DFT results

uncovered (0001) face of cobalt, Hf atom (bonded to 4 Br, and to 3 Co of the surface) of intact adsorbed HfBr4, coverage 1.19 × 10¹⁴ cm⁻² by RPBE ΔSCF on r2SCAN+rVV10 geometries (remark: its lab check passed, but had no case like this; its calibration, in a metal, may not carry over; about the mean of a spin-split line; less sure for a transition metal in a compound) -> core-level Hf 4f7/2 binding energy (from the Fermi level, calibrated to one measured line) 15.49 eV
unsupported (-111) nanosheet comprising 6 cationic layers of m-HfO$_2$ (P21/c), both faces carrying 2 H$_2$O each, Al-doped (2 Al for Hf, 1 V_O) per 44 Å² cell, dopants just beneath the outermost cation layer by PBEsol on r2SCAN+rVV10 geometries (remark: the same calculation in r2SCAN+rVV10 missed its lab check) -> segregation energy from the film's middle (negative if favorable) -0.363 eV per Al
cubic Y2O3 (Ia-3), Bi on Y's site, on the Y site with 6 O neighbours at a mean 2.28 Å, net spin 1 μB at charge -3 and 0 μB at charge -4 by HISS (remark: one charge is never the lowest (negative U); it has rearranged away from the named sites; the same atoms are lower as another defect; this method missed its lab check) -> transition level above valence band (-3/-4) 5.85 eV, transition level below conduction band (-3/-4) 0.57 eV
magnesium oxide, missing Mg atom complexed with a F-on-O substitution, charge +1, spin 1, about Cs symmetry, nucleus: F with 5 Mg at 2.08 to 2.20 Å, part of the defect, 4.32 Å from the atom with the most spin by DD-PBE0 on HSE06 geometries (remark: HSE06, which gave the structure, may spread the hole too far) -> isotropic ¹⁹F hyperfine coupling a -3.27 MHz, axial ¹⁹F hyperfine coupling b (A∥ = a + 2b) 2.14 MHz, net spin on the atom (in its Voronoi cell) 0.000 electrons
Hacac adsorbed on Al/Cu-terminated η2-CuAl(001) (axes b < c < a), Hacac: acetylacetone (enol) by optB88-vdW//rev-vdW-DF2 (remark: the same calculation in rev-vdW-DF2 missed its lab check) -> adsorption energy (negative if bound) -2.61 eV, formation energy (against CH4(g), H2O(g) and H2(g)) 2.62 eV
amorphous oxide of Ga and Zn in the atomic ratio 1:5, O atom (bonded to 4 Zn; 3.16 Å from the defect) at an O vacancy (charge 0; the missing O was bonded to 1 Ga and 3 Zn; nearest metals Zn at 1.5 Å, Zn at 1.6 Å, Zn at 1.6 Å, Ga at 2.6 Å and Zn at 3.2 Å) by r2SCAN (remark: not checked against measurements; a learned potential made the glass; with the core hole its sign may differ) -> initial-state O 1s binding-energy shift (relative to its element's mean in the defect-free film) -0.35 eV, initial-state O 1s binding-energy shift (relative to the same atom without the defect) -0.22 eV
H/4H-SiC(0001) at a coverage of one H on every surface Si site, etch step (*C)3Si• + PF5(g) → (*C)3SiF + PF4(g) (the dangling bond taking F from PF5), 0.98 nm² surface cell by transition-state theory on rev-vdW-DF2//r2SCAN+rVV10 (remark: r2SCAN+rVV10 missed its lab check on barriers; on the hexagonally stacked one of this polytype's two terraces; semilocal DFT tends to lower or remove radicals' barriers) -> log10 of the rate of crossing the barrier in s⁻¹ (from the gas at 1 Torr, per free site, 25 °C) -2.0, log10 of the rate of crossing the barrier in s⁻¹ (from the gas at 1 Torr, per free site, 250 °C) 0.0, log10 of the rate of crossing the barrier in s⁻¹ (from the gas at 1 Torr, per free site, 600 °C) 1.3, log10 of the rate constant of crossing the barrier in s⁻¹ (from the adsorbed state, 25 °C) 5.9, log10 of the rate constant of crossing the barrier in s⁻¹ (from the adsorbed state, 250 °C) 8.8
aqueous-phase scission of the silicon–germanium bond in Si(SiH$_3$)$_2$(OH)-GeH$_3$ (a molecular model for SiGe) by the F⁻ ion, associative attack at 1 molar etchant, with 3 more water molecules included explicitly by LC-ωPBE-D3(BJ)/SMD//B3LYP-D4 (remark: this method missed its lab check; a lower path may exist; ωB97M-V's barriers for Ge and SiGe are far above those from measured etch rates) -> Gibbs energy barrier at 25 °C (largest rise from the reactants or any minimum reached first) 65.8 kJ/mol, log10 of the Eyring rate per bond in s⁻¹ (25 °C, 1 mol/L of etchant) 1.3
Al$_3$Ru$_2$ (I4/mmm, no. 139), vacancy-mediated migration of Co, replacing ruthenium, with a ruthenium-site vacancy as its partner by r2SCAN (remark: not checked against measurements) -> solute-vacancy binding energy (positive if they attract) 0.08 eV
the gas-phase protolysis SiHI2NH2 + NH3 → SiI2(NH2)2 + H2 by PBE0-D3(BJ)//ωB97X-D3(BJ) (remark: the same calculation in ωB97M-V missed its lab check on activation energies) -> activation enthalpy at 298 K (from separated reactants, singlet path) 109.6 kJ/mol
SiFCH3(ads) → SiCH3(ads) + F(ads) on tetragonal MoSi2(110) (Mo/Si termination) by RPBE//rev-vdW-DF2 -> activation barrier from the adsorbed reactant 0.56 eV
W(100) without adsorbates, one impact of a neutral 15 eV He atom, incidence along the surface normal, lateral distance 1.46 Å to one W at the top and 1.59 Å to another W at the top, slab temperature 0 K by r2SCAN (remark: not checked against measurements; one trajectory, not a mean; too near zero to tell its sign) -> lasting energy change (of the relaxed slab and whatever left it, at rest, over the untouched slab and the free projectile) -0.11 eV
InP (F-43m), ordered alloy with Si on 1 of 8 In sites, neutral In7SiP8 cell of symmetry F-43m, in shear on (111) along [11-2], other stresses relaxed by RPBE (remark: not checked against measurements; earlier instabilities weren't tested) -> ideal shear strength (first peak of the true stress) 3.39 GPa, engineering shear strain at the peak stress 35 %, change in the ideal shear strength from the pure host's -23.0 %
F-43m InAs host with chlorine incorporated at 3.12% of the arsenic lattice positions (5.6×10²⁰ cm⁻³), periodic array of neutral dopants, at the undoped r2SCAN+rVV10 lattice, site symmetry mm2, no spin-orbit coupling by LAK on r2SCAN geometries (remark: not checked against measurements; the host is distorted throughout the cell; other states lie between the host-like edges) -> theoretical change in the band gap on doping (between the host-like band edges) 0.264 eV
interstitial H near the interface of SiO2 on Si0.75Ge0.25(110) strained to Si, 0.4 Å into the amorphous SiO2 from interface 1, bonded to 1 Si at charge +1, bonded to 1 Si at charge -1 by r2SCAN (remark: one site in one model; one charge is only metastable; the same calculation in HSE06 missed its lab check) -> transition level above valence band of Si0.75Ge0.25 (+1/0) 0.72 eV
zinc-blende ZnS (F-43m), interstitial Ta, with the pure elements as reservoirs by rev-vdW-DF2 with HSE06 band edges (remark: a lower state may be missing; not checked against measurements) -> formation energy with Fermi level in mid gap 4.45 eV, most stable charge with Fermi level in mid gap 2 e